Computed values

DFT (r2SCAN) gives Ca2PtSn2 (space group C2/m) an elastic constant (C46) of 3.9 GPa.

DFT (r2SCAN) predicts that cotunnite HfO2 (space group Pnma) has an elastic constant (C44) of 60.5 GPa, an elastic constant (C55) of 92.7 GPa and an elastic constant (C66) of 144 GPa.

r2SCAN+U gives AgCoPdO4 (space group Imma, no. 74) an elastic constant (C44) of 60.0 GPa, an elastic constant (C55) of 49.9 GPa and an elastic constant (C66) of 31.7 GPa.

DFT (r2SCAN) predicts that HfPt5Au2 (space group I4/mmm, no. 139) has an elastic constant (C11) of 283 GPa, an elastic constant (C12) of 171 GPa, an elastic constant (C13) of 191 GPa, an elastic constant (C33) of 259 GPa, an elastic constant (C44) of 76.4 GPa and an elastic constant (C66) of 83.1 GPa.